| compound | system | method | remark | (0/-1) charge transition level above the VBM of amorphous Al2O3 [eV] |
|---|---|---|---|---|
| V_O–F complex near the a-Al2O3/a-SiO2 interface | 0.6 Å into the amorphous Al2O3 from interface 1 | DFT-HSE06 | one site in one model; a metastable level; includes a wider rearrangement of the stack; this method missed its lab check | 3.70 |